First-principles data

crystal	space group	functional	result
monoclinic Rb2Ac2PaS6	No. 12	r²SCAN+rVV10 shifted to the HSE06 gap	n(589 nm, E ⊥ ab) 1.99; b-axis refractive index at 589 nm 2.22; index of refraction for a-polarized light (589 nm) 2.23
trigonal RbK2TbV2O8	No. 164	r²SCAN shifted to the HSE06 gap	refractive index perpendicular to the c axis at 589 nm 1.84; n (E ∥ c, λ = 589 nm) 1.91
orthorhombic NaNpO4	No. 65	r²SCAN shifted to the HSE06 gap + SOC	index of refraction for a-polarized light (589 nm) 2.13; b-axis refractive index at 589 nm 1.94; n (E ∥ c, λ = 589 nm) 2.80
orthorhombic K2LiZnBr5	No. 36	r²SCAN+rVV10 shifted to the HSE06 gap	index of refraction for a-polarized light (589 nm) 1.79; b-axis refractive index at 589 nm 1.78; n (E ∥ c, λ = 589 nm) 1.79
Pb3AlF9·H2O	P-1	r²SCAN shifted to the HSE06 gap + SOC	refractive index (589 nm, 28° from c) 1.76; refractive index at 589 nm in a direction 15° from the a axis 1.76; n(589 nm) at 14° from the b axis 1.77
triclinic SnH6C2OSF2	No. 2	r²SCAN+rVV10 shifted to the HSE06 gap	refractive index (589 nm, 16° from c) 1.66; refractive index at 589 nm in a direction 36° from the a axis 1.73; n(589 nm) at 31° from the b axis 1.77
Mn2ZrF8	I-4	r²SCAN+U shifted to the HSE06 gap	refractive index perpendicular to the c axis at 589 nm 1.58; n (E ∥ c, λ = 589 nm) 1.57
orthorhombic BaGe2	No. 62	r²SCAN shifted to the HSE06 gap	index of refraction for a-polarized light (589 nm) 4.34; b-axis refractive index at 589 nm 4.59; n (E ∥ c, λ = 589 nm) 4.83
orthorhombic GaNb3O9	No. 26	r²SCAN shifted to the HSE06 gap	index of refraction for a-polarized light (589 nm) 2.32; b-axis refractive index at 589 nm 2.33; n (E ∥ c, λ = 589 nm) 2.21
hexagonal Li2Ca2BiSb	No. 187	r²SCAN+rVV10 shifted to the HSE06 gap	refractive index perpendicular to the c axis at 589 nm 3.75; n (E ∥ c, λ = 589 nm) 4.00
trigonal Li2TeBr6	No. 162	r²SCAN+rVV10 shifted to the HSE06 gap	refractive index perpendicular to the c axis at 589 nm 2.63; n (E ∥ c, λ = 589 nm) 2.55
orthorhombic ZrOF2	No. 52	r²SCAN shifted to the HSE06 gap	index of refraction for a-polarized light (589 nm) 1.51; b-axis refractive index at 589 nm 1.69; n (E ∥ c, λ = 589 nm) 1.61
monoclinic Na4Ni3MnO8	No. 12	r²SCAN+U shifted to the HSE06 gap	n(589 nm, E ⊥ ab) 2.26; index of refraction for a-polarized light (589 nm) 2.74; b-axis refractive index at 589 nm 2.93
trigonal KBa2RhH8	No. 164	r²SCAN shifted to the HSE06 gap	refractive index perpendicular to the c axis at 589 nm 2.08; n (E ∥ c, λ = 589 nm) 2.10
orthorhombic CsRb2AlBi2	No. 72	r²SCAN shifted to the HSE06 gap + SOC	index of refraction for a-polarized light (589 nm) 3.26; b-axis refractive index at 589 nm 2.84; n (E ∥ c, λ = 589 nm) 3.45
monoclinic SrGeSe2	No. 15	r²SCAN+rVV10 shifted to the HSE06 gap	refractive index (589 nm, nearly ⊥ bc plane) 3.12; b-axis refractive index at 589 nm 3.34; refractive index (589 nm, 8° from c) 3.34